{"compound": "Hf2N2Po", "space_group": "No. 71", "method": "r²SCAN+rVV10", "calculated min. direct gap [eV]": 0.66}
{"compound": "Pb2BiF7", "space_group": "I4", "method": "r²SCAN", "formation enthalpy [eV atom⁻¹]": -2.60}
{"compound": "Pb3ZnGe3Si2O14", "space_group": "No. 150", "method": "r²SCAN", "V/N [Å³ per atom]": 13.2}
{"compound": "LiCdPO4", "space_group": "I-4", "method": "r²SCAN+rVV10", "crystal density [g/cc]": 4.48, "energy relative to the most stable decomposition products [meV atom⁻¹]": 56, "crystal binding energy relative to isolated atoms [eV atom⁻¹]": 4.79}
{"compound": "Hg4SF6", "space_group": "No. 227", "method": "r²SCAN", "V/N [Å³ per atom]": 16.9}
{"compound": "AcMgI", "space_group": "No. 164", "method": "vdW-DF-cx", "magnetization M [μ_B/atom]": 0.18}
{"compound": "SiMe3(OMe), 350 °C", "method": "B3LYP-D3(BJ)", "transition-state (TS) energy for the reaction on oxide [eV]": 1.00, "oxide-surface reaction energy [eV]": -0.32}
{"compound": "CaAgSF", "space_group": "No. 72", "method": "r²SCAN", "formation enthalpy [eV atom⁻¹]": -2.24}
{"compound": "SnO, doped with 10^17.5 cm⁻³ Tl, grown at 450 °C with anion share 1", "method": "VASP (PBEsol with hybrid band edges)", "common logarithm of the number of holes per cubic centimeter": 17.48, "acceptor level above the valence band maximum [eV]": 0.0606, "dopant supersaturation [eV]": -0.283}
{"compound": "MoS2 doped with tantalum (10^20.7 cm⁻³) and fluorine (10^17.8 cm⁻³) and annealed at 600 °C following growth at 600 °C in 10^−4 bar of hydrogen with anion share 1", "method": "VASP (PBEsol with hybrid band edges)", "remark": "hydrogen from H2 or its compound with the anion, whichever gives it the lower chemical potential; in holes, at the solubility limit", "log₁₀ of the upper limit on doping in cm⁻³": 14.18}
{"compound": "PdPtSi", "space_group": "No. 62", "method": "r²SCAN", "energy relative to the most stable decomposition products [meV atom⁻¹]": -22, "N(E_F) [per eV per atom]": 0.18}
{"compound": "LiTlZn2S4", "space_group": "No. 82", "method": "r²SCAN+rVV10", "crystal density [g/cc]": 4.62, "energy relative to the most stable decomposition products [meV atom⁻¹]": 2, "crystal binding energy relative to isolated atoms [eV atom⁻¹]": 3.32}